interstitial O at the coincidence interface of RuAl(110) with O-terminated α-quartz SiO2(0001), areal solute density 1/1.26 nm⁻², commensurate 10:6 surface cells, θ = 0°, ε(SiO2) = 1.1%, -1% / r²SCAN (remark: not checked against measurements; an idealized interface, with no sites tried inside the SiO2; the partner has distorted; may not be fully relaxed; the host has moments that may be an artifact; the interface was relaxed in a higher electronic state; the conductor would break within itself first; the fracture surfaces are metastable; the bare oxygen-rich face may have a lower form) / E_seg,FS (interstitial site in bulk RuAl, solute on the RuAl fracture surface, negative if favourable) -4.08 eV